First-principles data

## Li₂CsSb [R3̄m]
PBEsol+D3(BJ) results
Debye temperature from elastic constants: 215.1 K

## MnBaP [P4/nmm]
DFT (PBEsol) results
lowest zone-center optical phonon frequency (negative if imaginary): 64.17 cm⁻¹

## Cs3PS3 [R3m], -0.75% uniaxial strain along [1-100]
DFT-LDA results
volume: 30.3 Å^3/atom

## La₃CdO [Pm3̄m], under uniaxial strain of -1% in the [110] direction
optB88-vdW results
remark: without LO-TO splitting
highest-frequency Γ mode without LO–TO splitting: 355 cm⁻¹

## SnAuMn₃Mg [R3m]
DFT (PBEsol) results
remark: not the ground state; doubtful
average DOS within approximately ±0.4 eV of the Fermi level: 1.151 states/eV per atom
highest zone-center phonon frequency of the computed cell: 266.8 cm⁻¹

## RhKSe₂ [R3m]
DFT (PBEsol) results
C13: 34.40 GPa
C33: 76.12 GPa
C44: 25.19 GPa
ν (Hill average): 0.283
longitudinal sound velocity v_l (polycrystalline): 4.177 km s⁻¹
polycrystalline shear wave velocity: 2.296 km s⁻¹

## Al₄CuIr₅ [P4/mmm], using the Ni₅CuAl₄ cell parameters
r2SCAN meta-GGA results
computed electronic band gap: 0.00 eV

## ordered Cd₀.₇₅Hg₀.₂₅BiAs [P3m1]
DFT (PBEsol) results
volume: 25.7 Å^3/atom

## InGaAl3N5 [R3m]
r²SCAN+D3(BJ) results
direction-averaged hole mass m_h (harmonic mean): 0.709 m0

## ordered ZnS₀.₅Te₀.₅ [R3m]
Stillinger-Weber (force field) results
remark: without LO-TO splitting
highest-frequency Γ mode without LO–TO splitting: 438 cm⁻¹

## Zn₅GaAg [P4/mmm]
MACE-MPA-0 (machine-learned potential) results
C44: 18.10 GPa
ν (Hill average): 0.381
longitudinal sound velocity v_l (polycrystalline): 3.356 km s⁻¹
polycrystalline shear wave velocity: 1.472 km s⁻¹
Debye temperature from elastic constants: 192.7 K

## Ga2Al3P2Sb3 [R3m]
HSE06 hybrid DFT results
volume: 25.4 Å^3/atom

## HgRhZr₂ [P4/mmm]
r2SCAN meta-GGA results
remark: doubtful: it relaxed to a cell whose proportions differ from the given one's by over 8%
heat of formation: -0.48 eV/atom

## BiSnLi [R3̄m]
SevenNet-0 (machine-learned potential) results
remark: without LO-TO splitting
highest-frequency Γ mode without LO–TO splitting: 273 cm⁻¹

## tetragonal PdO [P4₂/mmc]
PBEsol+DMFT results
maximum PM-phase persistent d-shell moment: 0.054 μB
instantaneous d-shell moment (maximum over sites): 0.859 μB
QP mass enhancement: 1.191

## CdCN₂ [R3̄m], under +2.4% shear between [112̄0] and [11̄00]
AK13 results
ε_∞ (isotropic average): 3.888
polarization-averaged long-wavelength refractive index: 1.972

## Sn₂V₅Hf [P4̄m2]
PET-OMat-S (machine-learned potential) results
remark: without LO-TO splitting
highest-frequency Γ mode without LO–TO splitting: 291 cm⁻¹

## NiSrSO₆ [P312]
PBEsol+DMFT results
maximum PM-phase persistent d-shell moment: 0.000 μB
instantaneous d-shell moment (maximum over sites): 1.177 μB

## Sr₂H₂BrI [P4mm]
HSE06 hybrid DFT results
computed smallest direct gap: 4.689 eV
direction-averaged hole mass m_h (harmonic mean): 0.670 m0
G_VRH: 13.42 GPa
isotropic Young's modulus in the Voigt–Reuss–Hill (VRH) scheme: 32.54 GPa
C11: 63.71 GPa
C12: 13.40 GPa

## Pb3SSe2 [C2/c]
DFT-LDA results
lowest zone-center optical phonon frequency (negative if imaginary): 32.12 cm⁻¹

## CrV₃ [Fm3̄m]
r²SCAN+SOC results
average DOS within approximately ±0.2 eV of the Fermi level: 1.405 states/eV per atom

## CoBaS₂O₈ [C2/m]
HISS results
computed electronic band gap: 6.43 eV

## Li₂GeSe₃ [Imm2], biaxially strained by +2% in the (001) plane
PET-MAD-S 1.6+D3(BJ) (machine-learned potential) results
remark: without LO-TO splitting
highest-frequency Γ mode without LO–TO splitting: 376 cm⁻¹

## NaFeS3 [R-3]
PBEsol+DMFT results
maximum PM-phase persistent d-shell moment: 0.394 μB
instantaneous d-shell moment (maximum over sites): 1.758 μB